Computed values

Q: What does r2SCAN give for orthorhombic AgCuIn₂Sn₂S₈ [Imm2, #44] (temp. 300 K)?
A: The 50% thermal conductivity accumulation frequency at 100 nm grain size is 42 cm^-1 and the 90% thermal conductivity accumulation frequency at 100 nm grain size is 193 cm^-1.

Q: What does r2SCAN give for monoclinic Li₂Ba₂US₅ [C2/m, #12] (temp. 600 K)?
A: The 50% thermal conductivity accumulation frequency at 100 nm grain size is 47 cm^-1 and the 90% thermal conductivity accumulation frequency at 100 nm grain size is 149 cm^-1.

Task: estimate the r2SCAN result for monoclinic LiPrO₂ [P2₁/c, #14] (temp. 300 K).
Answer: 50% thermal conductivity accumulation frequency at 100 nm grain size 66 cm^-1 and 90% thermal conductivity accumulation frequency at 100 nm grain size 332 cm^-1

Task: estimate the r2SCAN+rVV10 result for AlSiAsSe [P3m1] (at 300 K).
Answer: 50% thermal conductivity accumulation frequency at 100 nm grain size 91 cm^-1 and 90% thermal conductivity accumulation frequency at 100 nm grain size 140 cm^-1